Simulation summary

With TASK, we obtain for missing O atom near the interface of amorphous SiO₂ with amorphous InGaZnO₄ (3.1 Å deep in a-InGaZnO₄, measured from interface 2) (remark: one site in one model; shallow levels aren't counted; a lower structure may be missing) a preferred charge state for a Fermi level at the valence band top of amorphous InGaZnO₄ of 2 e and a q(EF = E_CBM), a-InGaZnO₄ of 0.00 e.